Simulation summary

Ga2SrN2 (No. 166) by r2SCAN meta-GGA => magnetic moment per atom 0.00 μ_B/atom
SnSb2 (P4/nmm) by r2SCAN+rVV10 => magnetic moment per atom 0.00 μ_B/atom